At the DFT-r2SCAN level, tetragonal PbSnGa2Mg8 (space group No. 139) shows a bulk elastic modulus of 45 GPa. At the SevenNet-l3i5 (machine-learned potential) level, tetragonal La4PS3 (space group No. 139) shows a bulk elastic modulus of 79 GPa. According to DFT-PBEsol, hexagonal ZnV2N (space group No. 194) has a bulk elastic modulus of 184 GPa. At the PET-OMat-S (machine-learned potential) level, trigonal SrSiV2O8 (space group No. 147) shows a bulk elastic modulus of 85 GPa. According to MACE-MPA-0 (machine-learned potential), tetragonal PtPdGe (space group No. 129) has a bulk elastic modulus of 159 GPa. According to PET-OMat-S (machine-learned potential), monoclinic CdZnBe2Si4P8 (space group No. 5) has a bulk elastic modulus of 79 GPa. According to DFT-PBEsol, monoclinic InZr4Ti (space group No. 10) has a bulk elastic modulus of 103 GPa. According to rev-vdW-DF2, trigonal Be6SeS5 (space group No. 157) has a bulk elastic modulus of 41 GPa.